Computed values

Compound	Functional	Remark	Log10 of the forward rate constant in s⁻¹ (200 °C)	Log10 of the forward rate constant in s⁻¹ (300 °C)	Log10 of the forward rate constant in s⁻¹ (400 °C)	Log10 of the backward rate constant in s⁻¹ (300 °C, per site at unit coverages)
the reaction CH3C(CH)NC(CH3)N* → CH3C(CH)N* + CH3CN* on Al/Ni-terminated NiAl(110)	harmonic transition-state theory on r2SCAN+rVV10//rev-vdW-DF2	the same calculation in rev-vdW-DF2 missed its lab check on barriers	-0.5	2.0	3.7	2.1
CH$_3$C(O)CHC(CH$_2$)O* dissociation to CH$_2$C(O)CHC(CH$_2$)O* + H* at the (10-15) surface of ruthenium	harmonic transition-state theory on RPBE//rev-vdW-DF2	-	8.5	9.2	9.6	5.4